Computed values

At the r²SCAN level, near-interfacial aluminum vacancy in the Al2O3/Al0.25Ga0.75N(0001) system (Al0.25Ga0.75N side of interface 1, the Ga-face (0001) of Al0.25Ga0.75N facing Al2O3, 3.4 Å in, 4 N neighbours) (remark: one site in one model; one charge is only metastable; the defect moves or rebonds away from this site; the same calculation in HSE06 missed its lab check) shows a +4/+3 trap level above the Al0.25Ga0.75N valence band edge of -0.47 eV.
According to HSE, a Ga vacancy near the interface of SiO2 on the polar faces of Al0.25Ga0.75N (0.8 Å into the Al0.25Ga0.75N from interface 1, the metal face, (0001), of Al0.25Ga0.75N against SiO2, at a site bonded to 3 N + 1 O) (remark: one site in one model; includes a wider rearrangement of the stack; this method missed its lab check) has a +2/+1 trap level above the Al0.25Ga0.75N valence band edge of 1.98 eV, a trap level (+2/+1) below E_C of Al0.25Ga0.75N of 1.74 eV, a (+2/+1) charge transition level above the a-SiO2 VBM of 2.96 eV, a conduction band minimum of amorphous SiO2 minus the (+2/+1) charge transition level of 4.52 eV, a +1/-2 trap level above the Al0.25Ga0.75N valence band edge of 2.20 eV and a trap level (+1/-2) below E_C of Al0.25Ga0.75N of 1.52 eV.